Calculated properties

At the rev-vdW-DF2 level, TaBr<sub>4</sub> on N-terminated ε-TaN(10-11) (remark: some starts fell apart, so it may be short-lived) shows a shortest bond from adsorbate Ta to surface N of 2.08 Å, a shortest bond from adsorbate Ta to surface Ta of 2.65 Å, a shortest bond from adsorbate Br to surface Ta of 2.61 Å and a longest Ta-Br bond length within the adsorbate of 2.90 Å.